Computed values

- Mo(PhEt)2 adsorbed on Mo(321), PhEt: ethylbenzene: rev-vdW-DF2 shortest Mo_ads–Mo_surf distance 2.58 angstrom, nearest-neighbour C_ads–Mo_surf distance 2.19 angstrom, nearest-neighbour H_ads–Mo_surf distance 2.17 angstrom, largest C-C bond length inside the adsorbate 1.54 angstrom, longest Mo-C bond length in the adsorbate 2.69 angstrom